DFT results

With transition-state theory on r2SCAN+rVV10, we obtain for the reaction O-[C3H9Si]* + HfCpCl3 → O-Hf(C5H5)Cl2* + [C3H9Si]Cl (HfCpCl3 = trichloro(cyclopentadienyl)hafnium) at a full inhibitor layer of (dimethylamino)trimethylsilane (bound by SiMe3(NMe2) + H* → SiC3H9* + C2H7N; 2.8 per nm²) on amorphous SiO₂ surface with an OH density of 4.1 nm⁻² (1.45 nm² periodic slab, gas held at 10 Pa) (remark: not checked against measurements; one patch of a glass that a learned potential made; the slab has a lower form; with estimated vibrations) an Arrhenius parameter Ea for the rate constant from the adsorbed state at 250 °C of 1.92 eV, a log10 of the pre-exponential factor for the reaction from the adsorbed state in s⁻¹ at 250 °C of 11.4, a common logarithm of the forward reaction rate coefficient (per second, from the adsorbed state) at 250 °C of -7.1, a log10 of the rate constant of the reverse reaction in s⁻¹ at 250 °C of 0.3 and a lg of the reactive collision probability at the surface at 250 °C of -20.5.

Calculations on the reaction C5H9O2* + H2O → tBuCOOH + OH* at a full inhibitor layer of pivalic acid (bound by tBuCOOH + NH2* → C5H9O2* + NH3; 3.4 per nm²) on amorphous Si3N4 with 4.3 NH2 and 4.3 NH per nm² (1.16 nm² cell, gas at 10 Pa) with transition-state theory on r2SCAN+rVV10 (remark: this method missed its lab check on layers' densities and losses; a higher saddle may lie on the way; its edge-sharing tetrahedra may be unusually reactive; one patch of a glass that a learned potential made; the slab has a lower form) yield an Arrhenius parameter Ea for the rate constant from the adsorbed state at 250 °C of 0.92 eV, a log10 of the pre-exponential factor for the reaction from the adsorbed state in s⁻¹ at 250 °C of 11.3, a common logarithm of the forward reaction rate coefficient (per second, from the adsorbed state) at 250 °C of 2.4, a log10 of the rate constant of the reverse reaction in s⁻¹ at 250 °C of -2.7 and a lg of the reactive collision probability at the surface at 250 °C of -10.4.